At the r2SCAN level, an O atom (bonded to 1 In and 2 Ga; 3.47 Å from the defect) at interstitial H (charge -1; as H on metal; nearest metals Ga at 1.8 Å, In at 2.0 Å, Zn at 2.3 Å, Ga at 2.9 Å and In at 3.2 Å) in InGaZnO<sub>4</sub> in the amorphous phase (remark: such values missed their lab check; a learned potential made the glass; usually not the lowest form at this charge; includes a lasting rearrangement of the glass) shows a NQCC C_Q for ¹⁷O of 5.67 MHz and an electric field gradient asymmetry parameter of 0.16.